Si in Fd-3m, #227, ordered substitutional alloy with B occupying 1/8 of the Si sites, neutral Si7B supercell, space group P-43m, uniaxial tension along [111], all other stress components relaxed
functional: HSE06 on r2SCAN geometries
remark: on a coarse k-mesh that may miss the band edges
HOMO–LUMO gap at the maximum r2SCAN stress (zero if the dopant introduces carriers): 0.00 eV